DFT results

HgMg3Se2Te2 (Cmm2) | HSE06 | calculated band gap: 1.9 eV
lithium calcium antimonide (Li4CaSb2) (R-3m) | PBEsol | calculated band gap: 0.6 eV
YCu3Ga2 intermetallic (P63/mmc), (10-10) surface plane, 7.1 Å thick film | HISS | calculated band gap: 0.0 eV
YZnGa3 (I4mm), (100) surface, 8.3 Å film | PBEsol | calculated band gap: 0.0 eV
Cu7Zn2Ga2 intermetallic (Imm2), (010) surface plane, 16.2 Å thick film | LDA | calculated band gap: 0.0 eV
Ti3Co2Cu3 intermetallic (P-62m), (10-10) surface plane, 16.8 Å thick film | r2SCAN+rVV10 | calculated band gap: 0.0 eV
CoPt3 intermetallic (P4/mmm) | mTASK | calculated band gap: 0.0 eV
Ti2Ta (P6/mmm), (10-11) surface, 6.8 Å film | HSE06 | calculated band gap: 0.0 eV